LDA+U run on strontium hexafluorogermanate (SrGeF6) in R-3m finished: wavenumber of the lowest-lying optical phonon at the Brillouin zone centre (negative if imaginary) = -66.11 1/cm
SevenNet-0 (machine-learned potential) run on ordered Cd0.25Hg0.25Zn0.5S in Cm, pressure: 2 GPa finished: wavenumber of the lowest-lying optical phonon at the Brillouin zone centre (negative if imaginary) = 34.24 1/cm
r2SCAN meta-GGA run on CdBeSSe in Pmn2_1, +2.4% biaxial strain in (001), no Poisson relaxation finished: wavenumber of the lowest-lying optical phonon at the Brillouin zone centre (negative if imaginary) = 50.43 1/cm, average high-frequency dielectric constant = 5.607, polarization-averaged long-wavelength refractive index = 2.368
DFT (PBEsol) run on MgPd2Cu in P4/mmm finished: wavenumber of the lowest-lying optical phonon at the Brillouin zone centre (negative if imaginary) = 73.24 1/cm
DFT (PBEsol) run on BiNbO4 in C2/c finished: wavenumber of the lowest-lying optical phonon at the Brillouin zone centre (negative if imaginary) = 76.17 1/cm, average high-frequency dielectric constant = 6.906, polarization-averaged long-wavelength refractive index = 2.628
HISS run on zirconium aluminum selenide (ZrAlSe) in P4/nmm finished: wavenumber of the lowest-lying optical phonon at the Brillouin zone centre (negative if imaginary) = 107.2 1/cm
PET-OMat-S+D3(BJ) (machine-learned potential) run on Cd6S5Se in C222 finished: wavenumber of the lowest-lying optical phonon at the Brillouin zone centre (negative if imaginary) = 43.95 1/cm, lattice thermal conductivity (κxx + κyy + κzz)/3 at 300 K = 7.301 W m⁻¹ K⁻¹, average κL at 300 K (isotopically pure) = 7.486 W m⁻¹ K⁻¹
DFT (PBEsol) run on Ga3BP4 in R3m, ε_[0001] = +2%, uniaxial finished: wavenumber of the lowest-lying optical phonon at the Brillouin zone centre (negative if imaginary) = 69.75 1/cm
PET-MAD-S 1.6 (machine-learned potential) run on HfTi2Pt4Bi4 in I-42m finished: wavenumber of the lowest-lying optical phonon at the Brillouin zone centre (negative if imaginary) = 62.19 1/cm, lattice thermal conductivity (κxx + κyy + κzz)/3 at 300 K = 4.345 W m⁻¹ K⁻¹, phonon thermal conductivity perpendicular to the c-axis at 300 K = 4.313 W m⁻¹ K⁻¹, c-axis κ_lat at 300 K = 4.410 W m⁻¹ K⁻¹, average κL at 300 K (isotopically pure) = 4.363 W m⁻¹ K⁻¹
DFT (PBEsol) run on calcium magnesium rhodium oxide (CaMgRh2O2) in Fmmm finished: wavenumber of the lowest-lying optical phonon at the Brillouin zone centre (negative if imaginary) = -175.5 1/cm
MACE-MPA-0 (machine-learned potential) run on potassium tin hydride (K2SnH6) in P-3m1 finished: wavenumber of the lowest-lying optical phonon at the Brillouin zone centre (negative if imaginary) = 71.03 1/cm
rVV10 run on Hg2SbI2 in P-1 finished: wavenumber of the lowest-lying optical phonon at the Brillouin zone centre (negative if imaginary) = 22.16 1/cm
PET-OMAD-S (machine-learned potential) run on Zr3In intermetallic in P6_3/mmc finished: wavenumber of the lowest-lying optical phonon at the Brillouin zone centre (negative if imaginary) = 85.57 1/cm
HSE06 hybrid DFT run on ScReNi4 intermetallic in F-43m finished: wavenumber of the lowest-lying optical phonon at the Brillouin zone centre (negative if imaginary) = 79.23 1/cm
WC run on ordered Mg0.25Zn0.75Se0.75Te0.25 in P3m1 finished: wavenumber of the lowest-lying optical phonon at the Brillouin zone centre (negative if imaginary) = 37.13 1/cm
HSE06 hybrid DFT run on B19 TiAu in Pmma, -3% biaxial strain in the (100) plane finished: wavenumber of the lowest-lying optical phonon at the Brillouin zone centre (negative if imaginary) = 82.32 1/cm
r2SCAN meta-GGA run on ScB3N4 in P-4m2 finished: wavenumber of the lowest-lying optical phonon at the Brillouin zone centre (negative if imaginary) = 45.43 1/cm
r2SCAN meta-GGA run on lithium barium hafnium oxide (Li2BaHfO4) in I-42m, fixed Li2BaTiO4 cell finished: wavenumber of the lowest-lying optical phonon at the Brillouin zone centre (negative if imaginary) = 134.3 1/cm
MACE-MPA-0 (machine-learned potential) run on ordered Al0.5In0.5Sc in Pmmm, fixed MgSc2In cell finished: wavenumber of the lowest-lying optical phonon at the Brillouin zone centre (negative if imaginary) = 101.7 1/cm
PET-OMat-S (machine-learned potential) run on alpha-lithium nitridoborate finished: wavenumber of the lowest-lying optical phonon at the Brillouin zone centre (negative if imaginary) = 111.0 1/cm
r2SCAN meta-GGA run on rubidium silver antimonide (Rb3Ag3Sb2) in R-3m finished: wavenumber of the lowest-lying optical phonon at the Brillouin zone centre (negative if imaginary) = 41.20 1/cm, average high-frequency dielectric constant = 6.896, polarization-averaged long-wavelength refractive index = 2.626
r2SCAN meta-GGA run on BeCd3S2Se2 in R3m finished: wavenumber of the lowest-lying optical phonon at the Brillouin zone centre (negative if imaginary) = 28.48 1/cm, average high-frequency dielectric constant = 5.819, polarization-averaged long-wavelength refractive index = 2.412
r2SCAN meta-GGA run on rubidium dibromoiodide (RbIBr2) in R-3m finished: wavenumber of the lowest-lying optical phonon at the Brillouin zone centre (negative if imaginary) = 47.65 1/cm, average high-frequency dielectric constant = 2.659, polarization-averaged long-wavelength refractive index = 1.631, birefringence Δn (ne − no) = 0.559
r2SCAN+D3(BJ) run on TeSe3O8 in Ama2, ε_[010] = -1%, uniaxial finished: wavenumber of the lowest-lying optical phonon at the Brillouin zone centre (negative if imaginary) = 33.52 1/cm